DFT (r2SCAN) gives LaAu6In in Pmm2 a mean La Bader volume of 20.9 Å3, a mean Au Bader volume of 21.7 Å3 and a mean In Bader volume of 16.7 Å3. DFT (r2SCAN) predicts that orthorhombic AlScV in Imma has a mean Sc Bader volume of 12.8 Å3, a mean V Bader volume of 19.0 Å3 and a mean Al Bader volume of 22.7 Å3. r²SCAN+rVV10 gives monoclinic P3SSr6 in P2_1/c a mean Sr Bader volume of 22.9 Å3, a mean P Bader volume of 48.1 Å3 and a mean S Bader volume of 37.5 Å3. r²SCAN+rVV10 gives trigonal F6GeLiSb in P3 a mean Li Bader volume of 3.0 Å3, a mean Ge Bader volume of 17.1 Å3, a mean Sb Bader volume of 17.9 Å3 and a mean F Bader volume of 14.2 Å3. DFT (r2SCAN) predicts that orthorhombic BaK2O5Os in Immm has a mean K Bader volume of 19.1 Å3, a mean Ba Bader volume of 24.1 Å3, a mean Os Bader volume of 9.8 Å3 and a mean O Bader volume of 14.2 Å3. DFT (r2SCAN) gives tetragonal AuMg6Sn in P4/mmm a mean Mg Bader volume of 9.0 Å3, a mean Au Bader volume of 57.2 Å3 and a mean Sn Bader volume of 52.4 Å3. DFT (r2SCAN) predicts that trigonal CrMgO6Te in P-31c has a mean Mg Bader volume of 4.4 Å3, a mean Cr Bader volume of 7.3 Å3, a mean Te Bader volume of 8.5 Å3 and a mean O Bader volume of 11.9 Å3. DFT (r2SCAN) predicts that tetragonal LaOPTi in P4/nmm has a mean La Bader volume of 20.1 Å3, a mean Ti Bader volume of 12.0 Å3, a mean P Bader volume of 29.8 Å3 and a mean O Bader volume of 13.7 Å3. DFT (r2SCAN) predicts that trigonal AgF9Li2Rb3 in P-3m1 has a mean Rb Bader volume of 23.2 Å3, a mean Li Bader volume of 3.3 Å3, a mean Ag Bader volume of 10.8 Å3 and a mean F Bader volume of 15.1 Å3. r²SCAN+rVV10 predicts that hexagonal La6MnSb2 in P-62m has a mean La Bader volume of 29.5 Å3, a mean Mn Bader volume of 32.8 Å3 and a mean Sb Bader volume of 42.4 Å3. DFT (r2SCAN) gives trigonal O6ScTeY in P-31c a mean Y Bader volume of 13.0 Å3, a mean Sc Bader volume of 8.3 Å3, a mean Te Bader volume of 8.3 Å3 and a mean O Bader volume of 14.4 Å3. DFT (r2SCAN) predicts that tetragonal Sb5Ti11 in I422 has a mean Ti Bader volume of 13.6 Å3 and a mean Sb Bader volume of 29.0 Å3. DFT (r2SCAN) predicts that cubic BiRhSc in F-43m has a mean Sc Bader volume of 11.9 Å3, a mean Rh Bader volume of 24.3 Å3 and a mean Bi Bader volume of 29.6 Å3. r²SCAN+rVV10 gives orthorhombic CaCl4NaTl in Imma a mean Na Bader volume of 10.0 Å3, a mean Tl Bader volume of 32.6 Å3, a mean Ca Bader volume of 13.2 Å3 and a mean Cl Bader volume of 35.9 Å3. r²SCAN+rVV10 gives triclinic C17H10FN3O2 in P-1 a mean C Bader volume of 9.7 Å3, a mean H Bader volume of 6.0 Å3, a mean O Bader volume of 15.5 Å3, a mean N Bader volume of 12.7 Å3 and a mean F Bader volume of 16.1 Å3. DFT (r2SCAN) predicts that orthorhombic FeLaSb2 in Pmma has a mean La Bader volume of 23.2 Å3, a mean Fe Bader volume of 15.4 Å3 and a mean Sb Bader volume of 31.9 Å3. DFT (r2SCAN) gives tetragonal CaHfMg30O32 in P4/mmm a mean Ca Bader volume of 9.8 Å3, a mean Mg Bader volume of 4.6 Å3, a mean Hf Bader volume of 12.5 Å3 and a mean O Bader volume of 14.3 Å3. DFT (r2SCAN) gives cubic Fr3H6Ir in Fm-3m a mean Fr Bader volume of 39.9 Å3, a mean Ir Bader volume of 21.8 Å3 and a mean H Bader volume of 9.8 Å3. DFT (r2SCAN) gives hexagonal Au6MgPd in P-6m2 a mean Mg Bader volume of 5.6 Å3, a mean Pd Bader volume of 15.4 Å3 and a mean Au Bader volume of 19.3 Å3. DFT (r2SCAN) gives triclinic Be8Na5O11Rb in P-1 a mean Rb Bader volume of 23.1 Å3, a mean Na Bader volume of 8.7 Å3, a mean Be Bader volume of 1.5 Å3 and a mean O Bader volume of 17.3 Å3. DFT (r2SCAN) gives CaY3Ru in P21/m a mean Ca Bader volume of 20.8 Å3, a mean Y Bader volume of 30.2 Å3 and a mean Ru Bader volume of 39.2 Å3. r²SCAN+U predicts that SrZnCo2F8 in P2/m has a mean Sr Bader volume of 16.3 Å3, a mean Zn Bader volume of 8.7 Å3, a mean Co Bader volume of 9.9 Å3 and a mean F Bader volume of 14.3 Å3. DFT (r2SCAN) gives orthorhombic GePd2Y in Pnma a mean Y Bader volume of 15.1 Å3, a mean Pd Bader volume of 20.5 Å3 and a mean Ge Bader volume of 16.7 Å3. DFT (r2SCAN) predicts that orthorhombic O8PaTaTl2 in Cmmm has a mean Tl Bader volume of 15.4 Å3, a mean Pa Bader volume of 16.2 Å3, a mean Ta Bader volume of 9.3 Å3 and a mean O Bader volume of 14.1 Å3. DFT (r2SCAN) gives Cs2IF7 in C2/c a mean Cs Bader volume of 35.7 Å3, a mean I Bader volume of 11.6 Å3 and a mean F Bader volume of 15.6 Å3. r²SCAN+rVV10 predicts that C22H26O6S in Amm2 has a mean C Bader volume of 10.8 Å3, a mean H Bader volume of 5.8 Å3, a mean O Bader volume of 18.0 Å3 and a mean S Bader volume of 7.0 Å3. DFT (r2SCAN) gives orthorhombic AlSiY2 in Pmc2_1 a mean Y Bader volume of 17.9 Å3, a mean Al Bader volume of 24.3 Å3 and a mean Si Bader volume of 33.6 Å3. DFT (r2SCAN) gives tetragonal Pd4PtSb3Sr2 in P-4m2 a mean Sr Bader volume of 18.9 Å3, a mean Pd Bader volume of 21.5 Å3, a mean Pt Bader volume of 24.1 Å3 and a mean Sb Bader volume of 25.0 Å3. DFT (r2SCAN) gives orthorhombic Ag6HfY in Pmm2 a mean Y Bader volume of 14.9 Å3, a mean Hf Bader volume of 15.0 Å3 and a mean Ag Bader volume of 20.3 Å3. DFT (r2SCAN) gives monoclinic HKS3 in P2_1 a mean K Bader volume of 21.8 Å3, a mean H Bader volume of 4.7 Å3 and a mean S Bader volume of 29.7 Å3. DFT (r2SCAN) gives Rb4Cd2PbSn in Amm2 a mean Rb Bader volume of 34.8 Å3, a mean Cd Bader volume of 41.9 Å3, a mean Pb Bader volume of 59.2 Å3 and a mean Sn Bader volume of 58.1 Å3. DFT (r2SCAN) gives orthorhombic F4Na2O2W in Pbcn a mean Na Bader volume of 8.3 Å3, a mean W Bader volume of 8.9 Å3, a mean O Bader volume of 16.7 Å3 and a mean F Bader volume of 16.0 Å3.